According to LDA, the antipolar Pbca phase of HfO2 with La substituted on 6.25% of the cation sites and 1.56% of the O sites vacant for charge compensation (polar-phase (111) in-plane lattice, ε∥ = +1%, this phase in its lowest-energy epitaxial orientation, single quasirandom Hf30La2O63 supercell) (remark: not checked against measurements) has an energy relative to the polar Pca21 film of -11.9 meV per formula unit.
At the RPBE level, diffusion of Ta-site In via Ta vacancies in rock-salt tantalum monocarbide [Fm-3m] (path: the lowest for long-range travel) (remark: a rival form or path lies close; not checked against measurements) shows a migration volume (positive if pressure raises the barrier) of 8.0 Å³, a slope of the migration barrier with tensile biaxial strain in the (001) plane (minimum over orientations) of -393 meV/%, a slope of the migration barrier with tensile biaxial strain in the (001) plane (maximum over orientations) of -188 meV/%, a slope of the migration barrier with tensile strain under uniaxial stress along [100] (minimum over orientations) of -167 meV/% and a slope of the migration barrier with tensile strain under uniaxial stress along [100] (maximum over orientations) of 7 meV/%.
According to r²SCAN, an O atom (bonded to 1 Ga and 3 Zn; 3.84 Å from the defect) at an O vacancy holding two H (charge 0; as two H on metals; the missing O was bonded to 4 Zn; nearest metals Zn at 1.8 Å, Zn at 2.1 Å, Zn at 2.4 Å, Zn at 2.8 Å and Ga at 3.4 Å) in amorphous In-Ga-Zn oxide (In:Ga:Zn = 1:3:6) (remark: not checked against measurements; a learned potential made the glass; with the core hole its sign may differ) has an initial-state O 1s binding-energy shift (relative to its element's mean in the defect-free film) of 0.45 eV and an initial-state O 1s binding-energy shift (relative to the same atom without the defect) of 0.05 eV.
According to r2SCAN on HSE06 geometries, the (Zr_Hf–O_i) defect complex in monoclinic hafnia [P2_1/c] (charge +1, spin 1/2, about C1 symmetry, nucleus: O with 1 O at 1.37 Å, 1 Zr at 2.18 Å and 2 Hf at 2.58 to 2.78 Å, part of the defect and with the most spin) (remark: this charge is never the stable one) has a net spin on the atom (in its Voronoi cell) of 0.498 electrons.
At the r²SCAN level, Zr on Al's site next to interstitial N in wurtzite AlN [P63mc] (charge -2, Cs symmetry, local vibrational mode: the 2nd highest of 3, mostly of atoms other than the defect's N) shows a harmonic wavenumber of 1032 cm-1, a harmonic wavenumber (72-site cell, one k-point) of 1023 cm-1, a harmonic wavenumber (¹⁵N in place of ¹⁴N at the defect's N) of 1029 cm-1 and a harmonic wavenumber (¹⁵N in place of ¹⁴N at an N 2.31 Å from the defect's N) of 1005 cm-1.
At the transition-state theory with Eckart tunneling on r2SCAN-D4//ωB97X-D3(BJ) level, the gas-phase formation of HfClI3 and BCl2I from HfI4 and BCl3 via ligand exchange (remark: not checked against measurements) shows a log10 of the rate constant in cm³ molecule⁻¹ s⁻¹ (100 °C, high-pressure limit) of -19.1, a log10 of the rate constant in cm³ molecule⁻¹ s⁻¹ (200 °C, high-pressure limit) of -18.1, a log10 of the rate constant in cm³ molecule⁻¹ s⁻¹ (300 °C, high-pressure limit) of -17.4 and a log10 of the rate constant in cm³ molecule⁻¹ s⁻¹ (400 °C, high-pressure limit) of -16.9.
According to HSE, Os on Ti's site in rutile TiO2 [P42/mnm] (net spin 2 μB at charge 0 and 1 μB at charge -1) (remark: the carrier changes its orbital on the way; depends on the cell's size; from an extrapolated curve; such barriers missed their lab check, and real ones can be far lower) has a classical capture barrier from the configuration-coordinate curves (electron capture at charge 0) of 0.00 eV.
At the transition-state theory on RPBE//r2SCAN+rVV10 level, the etch step ClF(g) → Cl (on the site's own Si) + F (on the site's own Si), with the surface's Si-Si (the named bond) and Si-F parted, and Si-F formed (the first reaction of ClF near the Si-Si back bond of (*Si)3SiF) on Si(111), with one F on each top Si atom (1.15 nm² cell) (remark: r2SCAN+rVV10 missed its lab check on barriers; another bond may react more easily) shows a log10 of the rate of crossing the barrier in s⁻¹ (from the gas at 1 Torr, per free site, 25 °C) of -11.3, a log10 of the rate of crossing the barrier in s⁻¹ (from the gas at 1 Torr, per free site, 250 °C) of -5.1 and a log10 of the rate of crossing the barrier in s⁻¹ (from the gas at 1 Torr, per free site, 600 °C) of -1.6.
According to HSE, an As vacancy with added N near the interface of Al2O3 on cation-terminated In0.5Ga0.5As(001) (2.0 Å into In0.5Ga0.5As from interface 1 (cation-terminated top (001) face of In0.5Ga0.5As, in contact with Al2O3)) (remark: one site in one model; includes a wider rearrangement of the stack; not checked against measurements) has a passivation reaction energy (negative if exothermic) exchanging atoms with N2 molecules (Fermi level at mid-gap of In0.5Ga0.5As) of -0.01 eV and a passivation reaction energy (negative if exothermic) from NH3, releasing 3/2 H2 (Fermi level at mid-gap of In0.5Ga0.5As) of 1.10 eV.
According to r²SCAN, an In atom (bonded to 5 O; 3.85 Å from the defect) (the higher in coupling of 2 such) at an O vacancy holding one H (charge +1; as H on metal; the missing O was bonded to 2 In and 1 Ga; nearest metals In at 2.0 Å, Ga at 2.0 Å, In at 2.1 Å, Ga at 3.2 Å and Zn at 3.6 Å) in amorphous In-Ga-Zn oxide (In:Ga:Zn = 2:1:2) (remark: such values missed their lab check, which had only other elements; a learned potential made the glass; includes a lasting rearrangement of the glass) has a quadrupole coupling C_Q of ¹¹⁵In of -148 MHz and a field-gradient asymmetry η of 0.29.
At the r2SCAN+rVV10 level, a top Hf atom (originally bonded to 6 F; already out on the surface, 6.3 Å from its lattice site) carrying 1 C2H5 (the surface has 1 F fewer) on HfO2(-111) (monoclinic, fluorinated surface, 18.3 F/nm²) (rebuilt surface, 1.31 nm² simulation cell) (remark: the surface has many rebuilt forms, and lower ones may exist; the surface is metastable, as it has a lower form) shows a Bader charge of the Hf atom of 2.70 e, a total Bader charge of the ligands of -0.49 e, an outward displacement of the Hf atom of 0.05 Å, a length of the Hf atom's shortest bond to the surface of 2.18 Å and a number of the Hf atom's remaining bonds to the surface of 3.
According to RPBE, bcc Mo Σ9 (114)[1-10] symmetric tilt grain boundary, Mg diffusion (remark: the same calculation in r2SCAN missed its lab check; may depend on the cell's width) has an activation energy including any defect formation (along [1-10]) of 2.91 eV, an activation energy in the easiest direction minus the bulk's of -0.95 eV and an activation energy in the easiest direction minus the bulk's, plus the segregation energy of -2.02 eV.
According to RPBE, diffusion of the interstitial C along the (112)[1-10] symmetric tilt grain boundary in θ-CuAl2 (remark: not checked against measurements; some host atoms leave their sites in the lowest form) has a migration barrier (along [1-10]) of 1.38 eV, a migration barrier (along [11-1]) of 1.38 eV, a migration barrier in the easiest direction minus the bulk's of 0.61 eV and a migration barrier in the easiest direction minus the bulk's, plus the segregation energy of 0.33 eV.
At the r²SCAN level, an O atom (bonded to 2 Ga and 1 Zn; to 2 Ga and 2 Zn without the defect; 3.05 Å from the defect) at an O vacancy (charge 0; the missing O was bonded to 2 Ga and 2 Zn; nearest metals Ga at 1.6 Å, Ga at 1.8 Å, Zn at 2.5 Å, Zn at 2.6 Å and Zn at 2.8 Å) in a-GaZnO (Ga:Zn = 2:1) (remark: such values missed their lab check; a learned potential made the glass) shows a quadrupole coupling C_Q of ¹⁷O of 2.56 MHz and a field-gradient asymmetry η of 0.64.
According to HSE06 on r2SCAN geometries, a Ga atom (bonded to 4 O; 3.77 Å from the defect) at an O vacancy holding one H (charge -1; as H on metal; the missing O was bonded to 2 In and 1 Ga; nearest metals Zn at 1.6 Å, Ga at 1.7 Å, In at 2.3 Å, In at 2.5 Å and In at 3.7 Å) in amorphous InGaZnO_x (In/Ga/Zn molar ratio 1/2/1) (remark: such values missed their lab check; a learned potential made the glass; metals trap two of the electrons, and in HSE06 such forms are almost never as stable as charge +1) has a quadrupole coupling C_Q of ⁷¹Ga of -15.0 MHz.
At the GGA-PBEsol level, Al_5 cluster on the bare buckled-dimer Ge(100) surface in its p(2×2) cell (lowest total energy among the structures sampled, no cluster-surface reaction) (remark: the same calculation in r2SCAN+rVV10 missed its lab check; the intact adatom is only metastable; a much lower form may have been missed; rests on an intact structure that is metastable against reacting with the surface; the flat form isn't level) shows a binding energy per atom against isolated adatoms (positive if bound) of 0.57 eV.
At the r²SCAN level, Zn diffusing by the vacancy mechanism in titanium disilicide [Cmcm] (replacing silicon, paired with a silicon vacancy, axes a < c < b, rich limits from the pure elements or spontaneous vacancy formation, competing compounds not considered) (remark: this method missed its lab check; diffusion in real samples may be far faster) shows an activation energy of diffusion with equilibrium vacancies (Ti-rich) of 1.05 eV and an activation energy of diffusion with equilibrium vacancies (Si-rich) of 1.75 eV.
According to optB88-vdW//rev-vdW-DF2, SiH3Cl* → SiH2Cl* + H*, Co/Si-terminated CoSi(100), 3.2 Me-amd nm⁻² precoverage (1.56 nm² cell, Me-amd: N,N'-dimethylacetamidinate) (remark: the same calculation in rev-vdW-DF2 missed its lab check on clean surfaces' barriers; the surface itself rearranges; the layer rearranges into a higher form than its reference, and a lower one may exist; it may split as it lands; the layer has a lower arrangement that the search missed) has an activation barrier from the adsorbed reactant of 0.21 eV.
At the rev-vdW-DF2 level, Ir(100) with adsorbed CH3CCH (remark: this method missed its lab check) shows an adsorption energy (negative if bound) of -3.70 eV and a formation energy (against CH4(g) and H2(g)) of 1.14 eV.
According to r²SCAN, an O vacancy with 2 N in place of 2 O beside it near the interface of amorphous SiO2 on amorphous InGaZnO4 (3.3 Å into the amorphous InGaZnO4 from interface 1) (remark: one site in one model; a metastable level in HSE06; the glass itself may hold the carrier; includes a wider rearrangement of the stack; an unsure charge correction; the same calculation in HSE06 missed its lab check) has a transition level above valence band of amorphous InGaZnO4 (+5/+4) of 1.33 eV and a transition level above valence band of amorphous InGaZnO4 (+4/+3) of 1.09 eV.
At the LDA level, polar orthorhombic (Pca21) HfO2 with Sc on 6.25% of the cation sites and Mo on 3.12% of the cation sites (stress-free, one quasi-random Hf29Sc2MoO64 cell, single domain, axis 1 the long one and 3 along the polarization as counted from fluorite) (remark: not checked against measurements) shows a piezoelectric constant d33 of -2.5 pm/V, a piezoelectric constant d31 of -2.3 pm/V, a piezoelectric constant d32 of -1.9 pm/V, a piezoelectric constant d15 of -2.2 pm/V, a piezoelectric constant d24 of 7.9 pm/V and a piezoelectric constant d33,f of a clamped film (along c) of -3.88 pm/V.
At the HSE level, C on Si's site next to Cl on C's site in 4H-SiC [P63mc] (4H polytype, charge +2, spin 1/2, on the hexagonal site of Si and the quasi-cubic site of C, about Cs symmetry, nucleus: Si with 4 C at 1.90 to 1.98 Å, 3.2 Å from the atom with the most spin) shows a net spin on the atom (in its Voronoi cell) of 0.041 electrons, a net s spin on the atom (in its PAW sphere) of 0.013 electrons and a net p spin on the atom (in its PAW sphere) of 0.018 electrons.
At the PBEsol (partly with r2SCAN force constants) + T-matrix and Boltzmann transport level, W_Ga in zinc-blende gallium antimonide (defect charge +1, spin moment 2 μB, phonon-electron scattering not included) (remark: the same calculation in r2SCAN missed its lab check on dopants that give free carriers; the defect's scattering is probably a little low; leaves out scattering by the defect's spin or reorientation; the host's gap nearly or wholly closes in this functional) shows a lattice thermal conductivity at 300 K (1e17 defects/cm³) of 29.9 W/(m K), a lattice thermal conductivity at 300 K (1e18 defects/cm³) of 29.2 W/(m K), a lattice thermal conductivity at 300 K (1e19 defects/cm³) of 24.7 W/(m K), a lattice thermal conductivity at 300 K (1e20 defects/cm³) of 14.3 W/(m K) and a lattice thermal conductivity at 300 K (1e21 defects/cm³) of 5.92 W/(m K).
At the r2SCAN on HSE06 geometries level, Os_Si in beta-silicon nitride (charge +1, spin 1/2, about Cs symmetry, nucleus: Os with 4 N at 1.84 to 1.96 Å, part of the defect and with the most spin) (remark: transition-metal guests' couplings missed their lab check; the orbital term is left out, and may be large; the isotropic part lacks core polarization; in a test radical the isotropic part was over 25% off the all-electron value) shows an axial ¹⁸⁹Os hyperfine coupling b (A∥ = a + 2b) of -63.4 MHz.